First-principles data

HSE run on cubic scandia (#206), Mg_Sc defect, at the 24d position, 6 × O at ⟨d⟩ = 2.12 Å (remark: not checked against measurements) finished: lowest stable charge state = -1 e
PBEsol (partly with r2SCAN force constants) + T-matrix and Boltzmann transport run on 3C-silicon carbide (#216), K_Si defect, defect charge +1, spin moment 2 μB, concentration 1·10²⁰ cm⁻³, neglecting scattering by free electrons and holes (remark: the same calculation in r2SCAN missed its lab check on dopants that give free carriers; the defect's scattering is probably a little low; leaves out scattering by the defect's spin or reorientation; may not be converged in the phonon mesh) finished: lattice thermal conductivity at 300 K with defect scattering from force-constant changes only = 174 W/mK
r2SCAN+rVV10 run on layered hexagonal phase of GaN with a scandium cation fraction of 25%, constrained to stay flat, epitaxially strained to the (0001) plane of the wurtzite phase at +2% biaxial strain, single Ga36Sc12N48 SQS finished: volume per cation = 22.73 Å³, c/a axial ratio = 1.419, half the trace of the in-plane stress tensor (tensile positive) = -10.1 GPa
HSE06 ΔSCF on r2SCAN geometries run on alpha-quartz silicon dioxide, Ge_Si–Na_i center, charge +1, atom: Ge with 4 O at 1.73 to 1.76 Å, part of the defect (remark: such values missed their lab check) finished: Ge 2p core-level binding energy shift relative to substitutional Ge on the Si site in charge state 0 = 0.97 eV
ωB97X-D3(BJ) run on gaseous NbF4(NCO)⁻, doublet, anion of: tetrafluoro(isocyanato)niobium finished: Hirshfeld atomic charge of Nb = 0.86 e, lowest F Hirshfeld atomic charge = -0.38 e, highest Hirshfeld charge on any F atom = -0.30 e, Hirshfeld charge on the isocyanato ligand = -0.55 e, Hirshfeld atomic spin population of niobium = 0.80, lowest Hirshfeld spin population on a single F atom = 0.00
r2SCAN+rVV10 run on Zn adatom on free-standing 1H-MoS2 monolayer with a θ = 21.8° 5-7 tilt GB featuring S-S bonds, in its adsorbed configuration (remark: this method missed its lab check) finished: perpendicular distance from the mid-plane of the sheet = 3.91 angstrom
HSE06 ΔSCF on r2SCAN+rVV10 geometries run on hydroxylated monoclinic ZrO2(-111), with 4.5 bridging OH per nm², surface Zr atom (bonded to 6 O, and to S of the adsorbate; 1.6 Å below the adsorbate-free surface's top heavy atom) beside intact adsorbed EtSH, coverage 0.75 per nm² (remark: its lab check passed, but had no case like this; at best metastable, as a reacted form is lower; less sure for a transition metal in a compound) finished: zirconium 3d5/2 core-electron binding energy shift (ΔCEBE) from the same level in the substrate = -0.27 eV
ωB97X-D3(BJ) run on gaseous Zr(NMe2)(OH), name: (dimethylamido)(hydroxo)zirconium (remark: a ground state's spin is unsure) finished: Hirshfeld atomic charge of Zr = 0.36 e, partial charge of the N(CH₃)₂ ligand by Hirshfeld partitioning = -0.15 e, OH group charge (Hirshfeld) = -0.22 e